Simulation summary

formula & symmetry & system & functional & remark & result & lab value \\
\hline
TiHf$_2$N$_3$ & Immm, no. 71 & -3% equibiaxial strain in (010) & DFT-PBEsol & - & lattice constant a 3.031 angstrom; b-axis length 4.465 angstrom; lattice constant c 9.073 angstrom; theoretical density 12.09 g/cm³; nearest-neighbor distance averaged over all atoms 2.124 angstrom; minimum first-shell distance around Ti 2.109 angstrom & - \\
Co$_{13}$Fe$_4$Sm$_2$ & R3m, no. 160 & - & DFT-PBE & - & lattice constant a 8.371 angstrom; lattice constant c 12.25 angstrom & - \\
MoW$_2$S$_6$ & - & sheet & DFT-PBEsol & - & lattice constant a 3.144 angstrom; b-axis length 16.34 angstrom; nearest-neighbor distance averaged over all atoms 2.395 angstrom; vertical distance between the top and bottom atoms 3.135 angstrom; minimum first-shell distance around W 2.391 angstrom; longest center-to-vertex distance in the W coordination polyhedron 2.401 angstrom & - \\
TaW3Se8 & Pmm2 & -1.5% biaxial strain in the (010) plane & PBE+D3(BJ) & - & lattice constant a 3.267 angstrom; b-axis length 12.75 angstrom; lattice constant c 5.666 angstrom; theoretical density 9.601 g/cm³; nearest-neighbor distance averaged over all atoms 2.536 angstrom; minimum first-shell distance around Se 2.533 angstrom & - \\
SrSnO$_3$ (strontium stannate) & P4/mbm, no. 127 & -0.8% equibiaxial strain in (001) & DFT-PBE & - & lattice constant a 5.699 angstrom; lattice constant c 4.204 angstrom; theoretical density 6.186 g/cm³; nearest-neighbor distance averaged over all atoms 2.183 angstrom; minimum first-shell distance around Sr 2.617 angstrom; longest center-to-vertex distance in the Sr coordination polyhedron 2.849 angstrom & unstrained SrSnO3 (orthorhombic, Pnma): density = 6.56 g/cm³ (powder, X-ray density) \\
SnMo$_2$TiS$_8$ & C2/m, no. 12 & uniaxial strain ε = +0.75% along [100] & DFT-PBEsol & - & lattice constant a 11.53 angstrom; b-axis length 6.454 angstrom; lattice constant c 7.376 angstrom; theoretical density 4.335 g/cm³; nearest-neighbor distance averaged over all atoms 2.416 angstrom; minimum first-shell distance around Mo 2.392 angstrom & - \\
In$_8$PAs$_7$ & I$\bar{4}$2m, no. 121 & +1.5% equibiaxial strain in (110) & DFT-PBEsol & - & lattice constant a 6.078 angstrom; lattice constant c 24.58 angstrom; theoretical density 5.391 g/cm³; nearest-neighbor distance averaged over all atoms 2.623 angstrom; minimum first-shell distance around As 2.641 angstrom; longest center-to-vertex distance in the As coordination polyhedron 2.665 angstrom & - \\
TaSbO5 & I4mm & - & DFT-PBE & - & lattice constant a 5.335 angstrom; lattice constant c 9.315 angstrom; theoretical density 4.795 g/cm³; nearest-neighbor distance averaged over all atoms 1.914 angstrom & - \\
ZrAl$_2$SrO$_6$ & R32, no. 155 & under an applied pressure of 8 GPa & DFT-PBEsol & - & lattice constant a 5.191 angstrom; lattice constant c 12.51 angstrom; theoretical density 5.609 g/cm³; nearest-neighbor distance averaged over all atoms 1.929 angstrom; minimum first-shell distance around O 1.831 angstrom; longest center-to-vertex distance in the O coordination polyhedron 2.057 angstrom & - \\
Heusler ZnCo$_2$Ge & - & - & DFT-PBEsol & - & lattice constant a 5.659 angstrom; theoretical density 9.377 g/cm³; nearest-neighbor distance averaged over all atoms 2.451 angstrom & a = 5.74 Å (MnCu2Al type) \\
FeKSe$_2$ & C2/c, no. 15 & +1.5% equibiaxial strain in (001) & DFT-PBE & not the ground state & lattice constant a 7.447 angstrom; b-axis length 11.87 angstrom; lattice constant c 5.574 angstrom; theoretical density 3.695 g/cm³; nearest-neighbor distance averaged over all atoms 2.617 angstrom; minimum first-shell distance around K 3.465 angstrom & - \\
Sn9Si7 & Cm & - & DFT-PBEsol & - & lattice constant a 8.579 angstrom; b-axis length 8.551 angstrom; lattice constant c 12.11 angstrom; theoretical density 4.730 g/cm³; nearest-neighbor distance averaged over all atoms 2.564 angstrom; ∠(a, c) of the conventional cell 90.21 ° & - \\